ωB97M-V/SMD//B3LYP-D4 with no outer waters predicts that [MoF(OH)3(H2O)2] in aqueous solution (distorted octahedral, triplet) has a Mo–F Wiberg bond index of 0.55, a WBI_min(Mo–OH) of 0.73, a largest Mo–hydroxide Wiberg bond order of 0.84, a lowest Mo–OH2 Wiberg bond index of 0.22 and a largest Mo–water Wiberg bond order of 0.29.

ωB97M-V/SMD//B3LYP-D4 with no outer waters gives aqueous [MoF6]³⁻ (octahedral, quartet) a Mo–F Wiberg bond index of 0.40.